Sb2SeTe2, two-dimensional crystal, under an in-plane biaxial strain of +0.8% by LDA (remark: doubtful) -> electron affinity 4.4 eV
tungsten ditelluride (WTe2), two-dimensional crystal, under an in-plane biaxial strain of +2% by PBEsol -> electron affinity 3.8 eV
Bi3SbSe6, two-dimensional crystal by PBE (remark: doubtful) -> electron affinity 5.1 eV
antimony selenide (Sb2Se3), two-dimensional crystal, under an in-plane biaxial strain of -1% by HSE06 -> electron affinity 4.3 eV
HfSnS2Se2, two-dimensional crystal by HSE06 -> electron affinity 6.1 eV
germanium diiodide (GeI2), two-dimensional crystal, constrained to the SnI2 lattice by PBE -> electron affinity 4.5 eV
germanium disulfide (GeS2), two-dimensional crystal by PBEsol -> electron affinity 4.2 eV
gallium selenide (GaSe), two-dimensional crystal by PBE0@PBE -> electron affinity 3.1 eV
HfSSe, two-dimensional crystal, uniaxial strain εxx = +1.6%, x ∥ shortest lattice vector by PBEsol (remark: doubtful) -> electron affinity 5.0 eV
BiSbI6, two-dimensional crystal by PBEsol -> electron affinity 3.9 eV
zirconium disulfide (ZrS2), two-dimensional crystal by r2SCAN -> electron affinity 5.2 eV
MoSSe, two-dimensional crystal, under an in-plane biaxial strain of -3% by HSE06@PBE -> electron affinity 3.5 eV
SnPbSSe, two-dimensional crystal, under an in-plane biaxial strain of +1.5% by HSE06@PBE (remark: doubtful) -> electron affinity 2.7 eV
ordered W0.5Mo0.5S2, two-dimensional crystal by PW91 -> electron affinity 4.3 eV
Ga3Se2S, sheet by AM05 -> electron affinity 3.8 eV
ordered Sb2Se0.5Te2.5, two-dimensional crystal, under an in-plane biaxial strain of +1% by PBE0@PBE -> electron affinity 4.2 eV